Calculated properties

the reaction BH3* + I* → BH2* + HI* on Mo(321) precovered with 6.3 I per nm², 1.11 nm² cell / optB88-vdW//rev-vdW-DF2 (remark: the same calculation in rev-vdW-DF2 missed its lab check on clean surfaces' barriers; an adsorbed state may be short-lived; the barrier may be too high, as the path starts above the reactants' lowest state; the layer rearranges into a higher form than its reference, and a lower one may exist) / Ea of the reverse step, with the products adsorbed apart as the reference 0.93 eV
dissociation of AlH(CH3)2* into Al(CH3)2* and H* on the Al-terminated θ-CuAl2(001) surface precovered with 6.8 I atoms/nm², simulation cell of 1.46 nm² in the surface plane / r²SCAN+rVV10//rev-vdW-DF2 (remark: the same calculation in rev-vdW-DF2 missed its lab check on clean surfaces' barriers; the surface itself rearranges; the layer rearranges into a higher form than its reference, and a lower one may exist) / Ea of the reverse step, with the products adsorbed apart as the reference 1.44 eV
reaction SiH3CH3* → CH3* + SiH3* on Si-terminated tetragonal MoSi2(112) precovered with 6.5 CH3 per nm², simulation cell of 1.24 nm² in the surface plane / RPBE//rev-vdW-DF2 (remark: the surface itself rearranges; the layer rearranges into a higher form than its reference, and a lower one may exist; the layer has a lower arrangement that the search missed; the barrier may be far too high, as the path may not begin at the reactant's lowest pose; counts from the reactant's rearranged layer; the top may be too high, as its layer is in a higher form than the reactant's; may include a further rebuilding of the surface) / Ea of the reverse step, with the products adsorbed apart as the reference 2.13 eV
CH3OH* dissociation into CH3* and OH* on O-precovered Ru(10-15) (8.9 O/nm²), simulation cell of 1.35 nm² in the surface plane / optB88-vdW//rev-vdW-DF2 (remark: the same calculation in rev-vdW-DF2 missed its lab check on clean surfaces' barriers; the layer rearranges into a higher form than its reference, and a lower one may exist; the search may have missed a lower arrangement of the layer) / Ea of the reverse step, with the products adsorbed apart as the reference 1.62 eV
CH3CH2I* → CH2CH2I* + H* on acac-precovered Rh(111) (1.9 acac/nm²), 1.57 nm² cell, acac: acetylacetonate / rev-vdW-DF2 (remark: this method missed its lab check on clean surfaces' barriers; an adsorbed state may be short-lived) / Ea of the reverse step, with the products adsorbed apart as the reference 0.68 eV
reaction SiCl4* → SiCl3* + Cl* on Ru/Si-terminated CsCl-type RuSi(110) precovered with 14.4 Si per nm², simulation cell of 0.97 nm² in the surface plane / rev-vdW-DF2 (remark: this method missed its lab check on clean surfaces' barriers; the surface itself rearranges; DFT didn't follow the whole path) / Ea of the reverse step, with the products adsorbed apart as the reference 1.57 eV
the reaction CH3OH* → CH3O* + H* on Ir(111) precovered with 1.9 (EtCp) per nm², 1.61 nm² cell / RPBE//rev-vdW-DF2 / Ea of the reverse step, with the products adsorbed apart as the reference 0.85 eV
the reaction SiH2I2* → SiHI2* + H* on Ni-terminated δ-Ni2Si(100) (axes b < a < c) precovered with 5.7 I per nm², 1.05 nm² cell / optB88-vdW//rev-vdW-DF2 (remark: the same calculation in rev-vdW-DF2 missed its lab check on clean surfaces' barriers) / Ea of the reverse step, with the products adsorbed apart as the reference 0.55 eV / apparent activation energy relative to the gas-phase reactant -0.79 eV / TS energy shift, covered minus clean surface, gas-referenced 1.49 eV
the reaction SiH2Cl2* → SiHCl2* + H* on Si-terminated CoSi2(111) precovered with 5.4 Co per nm², 1.12 nm² cell / rev-vdW-DF2 (remark: this method missed its lab check on clean surfaces' barriers) / Ea of the reverse step, with the products adsorbed apart as the reference 0.12 eV / apparent activation energy relative to the gas-phase reactant -2.40 eV
the reaction SiH3Cl* → SiH3* + Cl* on Si-terminated MnP-type RhSi(011) (axes b < a < c) precovered with 4.4 CH2CHCH2 per nm², 1.58 nm² cell / r²SCAN+rVV10//rev-vdW-DF2 (remark: the same calculation in rev-vdW-DF2 missed its lab check on clean surfaces' barriers; the layer rearranges into a higher form than its reference, and a lower one may exist; the path may rise further; only an estimate, as no saddle converged) / Ea of the reverse step, with the products adsorbed apart as the reference 1.84 eV / apparent activation energy relative to the gas-phase reactant 0.95 eV
fragmentation of adsorbed SiH3Cl into adsorbed SiH2Cl and one hydrogen adatom on the Si-terminated (111) face of C54 TiSi2 precovered with iodine at an areal density of 5.9 atoms/nm², simulation cell of 1.36 nm² in the surface plane / optB88-vdW//rev-vdW-DF2 (remark: the same calculation in rev-vdW-DF2 missed its lab check on clean surfaces' barriers; the surface itself rearranges; the layer has a lower arrangement that the search missed; the saddle has no imaginary mode on a rigid slab; the layer rearranges into a higher form than its reference, and a lower one may exist) / Ea of the reverse step, with the products adsorbed apart as the reference 0.50 eV
reaction SiH* → H* + Si* on Si-terminated Mo3Si(110) precovered with 8.9 C per nm², simulation cell of 1.35 nm² in the surface plane / rev-vdW-DF2 (remark: this method missed its lab check on clean surfaces' barriers; the surface itself rearranges; the layer rearranges into a higher form than its reference, and a lower one may exist; an adsorbed atom has sunk below the surface; an adsorbed state may be short-lived; the barrier may be far too high, as the path may not begin at the reactant's lowest pose; may include a further rebuilding of the surface) / Ea of the reverse step, with the products adsorbed apart as the reference 1.17 eV
the reaction cyclo[C(CH2)CCHCHCH]* → cyclo[C(CH)CCHCHCH]* + H* on Si-terminated PtSi(011) (axes b < a < c) precovered with 15.8 Si per nm², 1.58 nm² cell / r²SCAN+rVV10//rev-vdW-DF2 (remark: the same calculation in rev-vdW-DF2 missed its lab check on clean surfaces' barriers; the surface itself rearranges; the layer rearranges into a lower form than its reference; an adsorbed state may be short-lived; the layer rearranges into a higher form than its reference, and a lower one may exist; the search may have missed a lower arrangement of the layer) / Ea of the reverse step, with the products adsorbed apart as the reference 1.01 eV
CoCl2(ad) → CoCl(ad) + Cl(ad) on Al/Co-terminated CoAl(110) precovered with 14.3 × 10¹⁴ Al atoms/cm², simulation cell of 0.91 nm² in the surface plane / r²SCAN+rVV10//rev-vdW-DF2 (remark: the same calculation in rev-vdW-DF2 missed its lab check on clean surfaces' barriers; the surface itself rearranges; an adsorbed state may be short-lived; the slab's lower magnetic state isn't used; may be off by tenths of an eV, from the treatment of spin) / Ea of the reverse step, with the products adsorbed apart as the reference 0.30 eV
AlH(CH3)2* → Al(CH3)2* + H* step on Al/Ni-terminated NiAl(110) carrying 2.4 preadsorbed acetylacetonate (acac) ligands per nm², 1.64 nm² cell, acac: acetylacetonate / r²SCAN+rVV10//rev-vdW-DF2 (remark: the same calculation in rev-vdW-DF2 missed its lab check on clean surfaces' barriers; the layer rearranges into a lower form than its reference) / Ea of the reverse step, with the products adsorbed apart as the reference 0.63 eV
dissociation of adsorbed AlH(CH3)2 into adsorbed Al(CH3)2 and H on Al/Sc-terminated Al3Sc(111) with 5.2 preadsorbed I atoms per nm², simulation cell of 1.16 nm² in the surface plane / r²SCAN+rVV10//rev-vdW-DF2 (remark: the same calculation in rev-vdW-DF2 missed its lab check on clean surfaces' barriers; the layer rearranges into a higher form than its reference, and a lower one may exist) / Ea of the reverse step, with the products adsorbed apart as the reference 0.47 eV
Si2H6* → SiH3SiH2* + H* step on Si-terminated NbSi2(10-12) at a CH3 precoverage of 7.8 nm⁻², simulation cell of 1.53 nm² in the surface plane / optB88-vdW//rev-vdW-DF2 (remark: the same calculation in rev-vdW-DF2 missed its lab check on clean surfaces' barriers; the surface itself rearranges; the layer rearranges into a higher form than its reference, and a lower one may exist; may include a further rebuilding of the surface; only an estimate, as no saddle converged) / Ea of the reverse step, with the products adsorbed apart as the reference 0.88 eV
adsorbed SiH2Cl2 → adsorbed SiH2Cl + adsorbed Cl on Ni/Si-terminated NiSi(111) bearing 1.9 Me-amd ligands per nm², 1.54 nm² cell, Me-amd: N,N'-dimethylacetamidinate / optB88-vdW//rev-vdW-DF2 (remark: the same calculation in rev-vdW-DF2 missed its lab check on clean surfaces' barriers; the layer rearranges into a higher form than its reference, and a lower one may exist; the search may have missed a lower arrangement of the layer; getting through the layer probably has a higher barrier; an earlier saddle may be higher; the top lies below the separated reactants or products) / Ea of the reverse step, with the products adsorbed apart as the reference 0.96 eV
TaCl* dissociation to Ta* + Cl* on Cl-precovered (5.2 nm⁻²) Si-terminated TaSi2(10-12), simulation cell of 1.53 nm² in the surface plane / rev-vdW-DF2 (remark: this method missed its lab check on clean surfaces' barriers; the surface itself rearranges; the barrier may be too high, as the path starts above the reactants' lowest state; the saddle has no imaginary mode on a rigid slab; the layer rearranges into a higher form than its reference, and a lower one may exist; the barrier may be too low, as DFT didn't follow the whole path) / Ea of the reverse step, with the products adsorbed apart as the reference 1.90 eV
the reaction SiF4* → SiF3* + F* on Si-terminated tetragonal WSi2(112) precovered with 9.6 F per nm², 1.24 nm² cell / r²SCAN+rVV10//rev-vdW-DF2 (remark: the same calculation in rev-vdW-DF2 missed its lab check on clean surfaces' barriers; the surface itself rearranges; the layer rearranges into a higher form than its reference, and a lower one may exist; an adsorbed state may be short-lived; may include a further rebuilding of the surface) / Ea of the reverse step, with the products adsorbed apart as the reference 1.39 eV